First-principles data

compound & space group & case & theory & remark & smallest-magnitude principal value of the ¹⁷O hyperfine tensor [MHz] & ¹⁷O HFC principal value Aii (second largest in magnitude) [MHz] & ¹⁷O A-tensor eigenvalue of largest magnitude [MHz] & core correction A1c to the ¹⁷O Fermi-contact hyperfine coupling [MHz] \\
\hline
monoclinic HfO₂ & P2₁/c & oxygen self-interstitial, charge -1, spin 1/2, about C1 symmetry, nucleus: O with 3 Hf at 2.04 to 2.14 Å, 2.51 Å from the atom with the most spin & HSE06 & this charge is never the stable one & -2.60 & -2.67 & -20.4 & 4.71 \\
bixbyite In2O3 & Ia-3 & Zn on In's site next to a vacancy of In, charge -1, spin 1/2, on the In site with 6 O at a mean 2.18 Å and the In site with 6 O at a mean 2.19 Å, about C1 symmetry, nucleus: O with 1 O at 1.31 Å and 1 In at 2.47 Å, with the most spin & HSE06 & - & 41.9 & 46.7 & -240 & 79.4 \\
indium gallium zinc oxide (InGaZnO₄) & P2/m & substitutional manganese on the gallium site, Ga and Zn ordered in rows, charge +1, spin 3/2, about Cs symmetry, nucleus: O with 1 Mn at 1.78 Å and 2 Zn at 2.04 Å, 1.78 Å from the atom with the most spin & HSE06 & - & -10.2 & -12.5 & 16.0 & -1.26 \\
low quartz (SiO₂) & - & substitutional boron on the silicon site next to hydrogen in an interstitial position, charge -1, spin 1/2, about C1 symmetry, nucleus: O with 1 B at 1.47 Å and 1 Si at 1.58 Å, 2.21 Å from the atom with the most spin & HSE06 & this charge is never the stable one & -13.0 & -13.1 & -34.4 & 5.32 \\
Si2N2O & Cmc21 & O on N's site next to a vacancy of N, charge -1, spin 1/2, about C1 symmetry, nucleus: O with 2 Si at 1.63 to 1.65 Å, part of the defect, 2.59 Å from the atom with the most spin & HSE06 & - & -26.4 & -26.6 & -31.7 & 0.71 \\
alpha-Al₂O₃ & - & substitutional germanium on the aluminum site next to hydrogen in an interstitial position, charge +1, spin 1/2, about C1 symmetry, nucleus: O with 3 Al at 1.84 to 1.96 Å and 1 Ge at 1.94 Å, 1.94 Å from the atom with the most spin & HSE06 & this charge is never the stable one & -123 & -123 & -185 & 14.9 \\
wurtzite ZnO & P6₃mc & substitutional copper on the zinc site next to substitutional fluorine on the oxygen site, charge +1, spin 1/2, about Cs symmetry, nucleus: O with 1 Cu at 1.90 Å and 3 Zn at 1.99 to 2.00 Å, 1.9 Å from the atom with the most spin & HSE06 & - & -23.6 & -23.7 & -75.9 & 13.9 \\
hafnon (HfSiO₄) & - & oxygen vacancy next to hydrogen in an interstitial position, charge -2, spin 1/2, about C1 symmetry, nucleus: O with 1 Si at 1.72 Å and 2 Hf at 2.09 to 2.21 Å, 3.79 Å from the atom with the most spin & HSE06 & - & -20.5 & -20.7 & -28.0 & 1.49 \\
hafnium zirconium oxide (HfZrO₄) & Pc & substitutional carbon on the oxygen site, polar orthorhombic phase, Hf and Zr in alternate (001) planes, charge +3, spin 1/2, on the O site with 2 Hf and 2 Zr at a mean 2.19 Å, about C1 symmetry, nucleus: O with 1 C at 1.39 Å, 2 Zr at 2.19 to 2.34 Å and 1 Hf at 2.25 Å, 1.39 Å from the atom with the most spin & HSE06 & - & 2.96 & 5.21 & -37.7 & 9.70 \\
β-Ga₂O₃ & C2/m & substitutional nickel on the gallium site, charge 0, spin 1/2, on the Ga site with 6 O at a mean 2.00 Å, about C1 symmetry, nucleus: O with 2 Ga at 1.81 to 1.90 Å and 1 Ni at 2.03 Å, 2.03 Å from the atom with the most spin & HSE06 & - & -49.0 & -49.1 & -97.1 & 12.3 \\
anatase TiO₂ & I4₁/amd & titanium vacancy, charge 0, spin 1, about C1 symmetry, nucleus: O with 3 Ti at 1.94 to 1.97 Å, 2.86 Å from the atom with the most spin & HSE06 & the state is in doubt & -0.43 & -0.48 & -3.63 & 0.66 \\
baddeleyite (ZrO₂) & - & substitutional nitrogen on the oxygen site, charge 0, spin 1/2, on the O site with 3 Zr at a mean 2.09 Å, about C1 symmetry, nucleus: O with 3 Zr at 2.05 to 2.15 Å, 2.83 Å from the atom with the most spin & HSE06 & this charge is never the stable one & -1.31 & -1.54 & -13.9 & 3.32 \\
rutile GeO2 & P42/mnm & N on O's site next to interstitial H, charge +1, spin 1/2, about Cs symmetry, nucleus: O with 3 Ge at 1.88 to 1.91 Å, 2.68 Å from the atom with the most spin, mean of 2 alike & HSE06 & - & 0.67 & 1.01 & -6.64 & 1.62 \\